First-principles data

* P3Rb2 in Fmmm, carriers: holes, per-atom: 0.1: DFT (PBEsol) logarithmic average phonon frequency ω_log at 0.1 holes per atom 25.0 meV